Calculated properties

With r2SCAN with semicore states, we obtain for an In atom (bonded to 5 O at 2.06 to 2.17 Å) in amorphous-phase InGaZnO4 (defect-free, melt-quenched sample 4) (remark: such values missed their lab check, which had only other elements; a learned potential made the glass) a C_Q (e²qQ/h) of ¹¹⁵In of -150 MHz.